Formula & Symmetry & Functional & Result \\
\hline
K$_3$Na$_3$Nb$_8$O$_{15}$(PO$_4$)$_5$ & R32, No. 155 & r²SCAN & K$_0$ 104 GPa \\
Ac$_2$CuP$_2$O & C2/m, No. 12 & r²SCAN & volume per atom 22.1 Å³ per atom \\
CoZn & P4/mmm & r²SCAN & mean atoms-in-molecules (AIM) charge on Co -0.07 e; mean atoms-in-molecules (AIM) charge on Zn 0.07 e \\
BaAgSe$_2$ & P4/nmm, No. 129 & r2SCAN+rVV10 & ΔH$_f$ -1.21 eV per atom \\
CsBiSiO$_4$ & P2$_1$/m, No. 11 & HSE & theoretical lowest direct bandgap 4.89 eV; theoretical band gap in the presence of spin-orbit coupling 4.44 eV; theoretical direct band gap with SOC 4.47 eV \\
La3As2Te & P-3m1 & r2SCAN+rVV10 & La 5d partial density of states at the Fermi level per eV per La atom 0.43; La 4f partial density of states at the Fermi level per eV per La atom 0.059; As 4s partial density of states at the Fermi level per eV per As atom 0.001; As 4p partial density of states at the Fermi level per eV per As atom 0.044; Te 5s partial density of states at the Fermi level per eV per Te atom 0.001; Te 5p partial density of states at the Fermi level per eV per Te atom 0.046 \\
ScTaFeRu & P4mm, No. 99 & r²SCAN & Sc 3d partial density of states at the Fermi level per eV per Sc atom 0.24; Ta 5d partial density of states at the Fermi level per eV per Ta atom 0.25; Fe 3d partial density of states at the Fermi level per eV per Fe atom 0.27; Ru 4d partial density of states at the Fermi level per eV per Ru atom 0.13 \\
ZrGaH & Pnma, No. 62 & r²SCAN & unscreened free-electron (Drude) plasma energy 2.95 eV; minimum unscreened ħω_p over polarizations 2.52 eV; lowest plasmon frequency 16.63 eV; solar absorptance of an opaque sample 45 %; daylight transmittance of a 10 nm film 23 %; width of the hyperbolic region 0.00 eV \\
FrRbAg$_2$Te$_2$ & P-3m1, No. 164 & HSE & theoretical lowest direct bandgap 1.30 eV; theoretical band gap in the presence of spin-orbit coupling 1.09 eV; theoretical direct band gap with SOC 1.09 eV \\
Y$_2$NbRh$_5$Zn$_2$ & P4/mbm, No. 127 & r²SCAN & plasma frequency ω$_p$ 3.17 eV; square root of the mean-square Fermi velocity 4.16 ×10⁵ m/s; electrical resistivity times electron MFP 22.6 ×10⁻¹⁶ Ω m²; lowest Drude plasma frequency 2.48 eV; highest plasma frequency ω$_p$ in any direction 4.22 eV; ρλ along the most favorable axis 12.8 ×10⁻¹⁶ Ω m² \\
SrRh$_4$Si$_3$ & P4/mmm, No. 123 & r²SCAN & average QTAIM atomic volume of Sr 17.1 Å^3; average QTAIM atomic volume of Rh 18.9 Å^3; average QTAIM atomic volume of Si 13.4 Å^3 \\
Ba$_2$AuSb & P4/mmm, No. 123 & r2SCAN+rVV10 & ΔH$_f$ -1.00 eV per atom \\